When the (11-20) surface of TiNbN2 (space group P-6m2, No. 187) (t_film = 7.4 Å) is calculated with DFT-PBE, the average nearest-neighbor distance ⟨dNN⟩ is 2.055 Å, the film thickness t from the outermost nuclear positions is 5.795 Å and the minimum interatomic distance is 1.952 Å.
When ordered Ga0.25Al0.75As (space group Pm, No. 6) is calculated with DFT-PBEsol, the ΔHf is -0.39 eV atom⁻¹.
When a (110)-oriented film of ordered PtCd0.5Zn0.5 (≈8 Å thick, Cd → In substitution at the outermost Cd sites) is calculated with DFT-PBEsol, the D(E) averaged from about 0.2 eV below to about 0.2 eV above EF is 0.489 states/eV per atom.
We ran r²SCAN0 on Ga-site Hg (Hg_Ga) in ScCu2GaO4 (space group P-3m1, No. 164) (1-in-4 replacement) and found that its calculated largest energy gap near the Fermi level is 2.213 eV, its calculated HOMO-LUMO gap is 0.000 eV, its total spin magnetic moment of the cell is 1 Bohr magnetons and its largest local spin magnetic moment μ_spin is 0.127 Bohr magnetons.